Calculated properties

| Compound | Symmetry | System | Functional | Remark | Result |
|---|---|---|---|---|---|
| (11-20)-oriented hexagonal In4Se3S surface | P6_3mc, no. 186 | - | RPBE | - | RPBE-calculated carbon adsorption energy ΔE_C* 4.41 eV |
| orthorhombic LiPd5Bi2 | Pmma, no. 51 | - | RPBE | +3.14 eV on another face | RPBE-calculated carbon adsorption energy ΔE_C* 2.60 eV |
| (111)-oriented tetragonal TiGa2Al surface | P4/mmm, no. 123 | - | RPBE | - | RPBE-calculated carbon adsorption energy ΔE_C* 3.05 eV |
| (010)-oriented monoclinic Cu2GeS3 surface | - | - | RPBE | - | RPBE-calculated carbon adsorption energy ΔE_C* 3.70 eV |
| (010)-oriented orthorhombic HfGaGe surface | Cmcm, no. 63 | - | RPBE | - | RPBE-calculated carbon adsorption energy ΔE_C* 2.53 eV |
| (210)-oriented orthorhombic TiNiGe surface | Pnma, no. 62 | - | RPBE | - | RPBE-calculated carbon adsorption energy ΔE_C* 2.21 eV |
| (011)-oriented orthorhombic HoFeAl surface | Amm2, no. 38 | - | RPBE | - | RPBE-calculated carbon adsorption energy ΔE_C* 1.01 eV |
| (001)-oriented orthorhombic Mn3Co3Ga2 surface | Pmmm, no. 47 | - | RPBE | - | RPBE-calculated carbon adsorption energy ΔE_C* 0.93 eV; CH3 adsorption energy (RPBE) 0.81 eV; E_ads(C) − E_ads(CH3) (RPBE) 0.13 eV |
| YZrFe4 | F-43m | (111) surface, slab: large | RPBE | - | RPBE-calculated carbon adsorption energy ΔE_C* 1.28 eV; RPBE-calculated oxygen adsorption energy ΔE_O* -2.34 eV; RPBE adsorption energy difference E_ads(C) − E_ads(O) 3.619 eV |
| Fe7Ni2 | P-3m1 | (01-13) surface | RPBE | - | RPBE-calculated carbon adsorption energy ΔE_C* 1.36 eV |
| (100)-oriented tetragonal Mn3Co4Ga surface | I4/mmm, no. 139 | slab: large | RPBE | - | RPBE-calculated carbon adsorption energy ΔE_C* 0.98 eV; CO adsorption energy (RPBE) -1.75 eV; E_ads(C) − E_ads(CO) (RPBE) 2.73 eV |
| (100)-oriented tetragonal RbPt4Ge4 surface | I4/m, no. 87 | - | RPBE | - | RPBE-calculated carbon adsorption energy ΔE_C* 3.437 eV; CH3 adsorption energy (RPBE) 0.51 eV; E_ads(C) − E_ads(CH3) (RPBE) 2.93 eV |
| (101)-oriented orthorhombic PrRhGe surface | Pnma, no. 62 | - | RPBE | - | RPBE-calculated carbon adsorption energy ΔE_C* 2.72 eV |
| (111)-oriented half-Heusler MnCoSb surface | F-43m, no. 216 | slab: large | RPBE | - | RPBE-calculated carbon adsorption energy ΔE_C* 2.471 eV |
| (110)-oriented chalcopyrite LiInTe2 surface | I-42d, no. 122 | - | RPBE | relaxed again to a volume 9% larger than its try's | RPBE-calculated carbon adsorption energy ΔE_C* 5.30 eV |
| (110)-oriented chalcopyrite LiInSe2 surface | I-42d, no. 122 | - | RPBE | relaxed again to a volume 10% larger than its try's | RPBE-calculated carbon adsorption energy ΔE_C* 5.07 eV |